When the aqueous cleavage of the Si-Si bond of SiH2-SiH2 in the ring SiH2(SiH2)3 (a cluster model of amorphous silicon) by HF (associative pathway, 3 additional explicit waters, etchant concentration 1 mol/L) is calculated with r²SCAN-D4/SMD//B3LYP-D4 (remark: this method missed its lab check), the ΔGPC relative to isolated reactants (T = 25 °C) is -84.0 kJ mol⁻¹. We ran DFT-r2SCAN on cleavage fracture along a (111) sheet of H_i defects in cubic Si in Fd3̄m, no. 227 (hydrogen sheet concentration 7.8/nm², equivalent to 1 in each primitive planar cell, neutral supercell, split at an interlayer distance of 2.36 Å) (remark: the guests' form in the crystal is probably only metastable) and found that its cleavage stress σ at an opening of 0.25 Å (unrelaxed) is 6.71 GPa, its cleavage stress σ at an opening of 0.36 Å (unrelaxed) is 7.15 GPa, its cleavage stress σ at an opening of 0.45 Å (unrelaxed) is 7.02 GPa, its cleavage stress σ at an opening of 0.65 Å (unrelaxed) is 3.70 GPa, its cleavage stress σ at an opening of 0.9 Å (unrelaxed) is 2.16 GPa and its cleavage stress σ at an opening of 1.4 Å (unrelaxed) is 0.84 GPa. We ran r²SCAN+rVV10//rev-vdW-DF2 on the reaction Al(CH3)3Cl* + CoCl* → Al(CH3)2Cl* + Co(CH3)Cl* on Al/Co-terminated CoAl(110) (remark: the same calculation in rev-vdW-DF2 missed its lab check; the energy of spin polarization is rev-vdW-DF2's; the program warned about an electronic state; the path may rise further; only an estimate, as no saddle converged; the slab's lower magnetic state isn't used) and found that its activation energy Ea (reference: reactants adsorbed separately) is 0.77 eV. We ran LAK on r²SCAN geometries on an O atom (bonded to 4 In; 3.27 Å from the defect) at interstitial H (charge -1; as a hydroxyl; nearest metals In at 2.3 Å, In at 2.5 Å, Zn at 2.5 Å, In at 2.6 Å and In at 2.8 Å) in amorphous In-Ga-Zn oxide (In:Ga:Zn = 4:2:3) (remark: such values missed their lab check; a learned potential made the glass; metals trap two of the electrons, and in HSE06 such forms are almost never as stable as charge +1) and found that its ¹⁷O QCC (C_Q) is -1.74 MHz. We ran HSE06 on r²SCAN geometries on an O atom (bonded to 1 In and 3 Zn; 2.88 Å from the defect) at interstitial H (charge +1; as a hydroxyl; nearest metals Zn at 2.5 Å, Zn at 2.5 Å, Zn at 2.5 Å, Zn at 2.6 Å and Zn at 2.7 Å) in amorphous InZnO_x (In/Zn = 1/5) (remark: such values missed their lab check; a learned potential made the glass) and found that its ¹⁷O QCC (C_Q) is 6.15 MHz. When the step with initial state cyclo[C(O)CCHCHCH]* and final state CHCHCHCCO* on Cu (111) is calculated with RPBE//rev-vdW-DF2 (remark: not checked against measurements), the reaction energy for separately adsorbed reactants and products is 0.33 eV. We ran PBE0-D3(BJ)//ωB97X-D3(BJ) on gaseous MoOI2⁻ (doublet, anion of: diiodooxomolybdenum) and found that its electronic spin-state splitting E_quartet − E_doublet is 0.05 eV. When O on N's site next to Si on N's site in β-Si3N4 in P63/m (in its lowest form at each charge) is calculated with DFT-HSE06 (remark: not checked against measurements), the ΔE^f (q = -2, EF = Ev, hydrostatic, ΔV/V0 = -1.5%) is 382 meV, the ΔE^f (q = -2, EF = Ev, hydrostatic, ΔV/V0 = +1.5%) is -400 meV, the E_form(ε_biax = +2%) − E_form(ε_biax = 0), (001) plane, q = -2, EF = EV is -839 meV, the change in defect formation energy at -1% strain under uniaxial stress along [100] for charge state -2, most favorable orientation, Fermi level at the VBM is 53 meV and the change in defect formation energy at +1% strain under uniaxial stress along [100] for charge state -2, most favorable orientation, Fermi level at the VBM is -179 meV.